Simulation summary

| formula | case | functional | remark | gas-phase electronic part of the Gibbs energy barrier at 25 °C [kJ/mol] | continuum solvation part of the Gibbs energy barrier at 25 °C [kJ/mol] | zero-point part of the Gibbs energy barrier at 25 °C [kJ/mol] | thermal enthalpy part of the Gibbs energy barrier at 25 °C [kJ/mol] | entropic (-TΔS) part of the Gibbs energy barrier at 25 °C [kJ/mol] |
|---|---|---|---|---|---|---|---|---|
| aqueous cleavage of the Ga-N bond of [Ga(OH)3-NH2]⁻ (a cluster model of GaN in an alkali) by water | hydrolytic cleavage in neat water with 3 additional explicit waters | ωB97M-V/SMD//B3LYP-D4 | this method missed its lab check; the metal has fewer neighbors than in many solids, so may react far more easily than its film; the metal may hold too few waters; ωB97M-V's barriers on metals are below measured ones | 3.4 | 13.4 | -7.6 | 2.3 | -6.6 |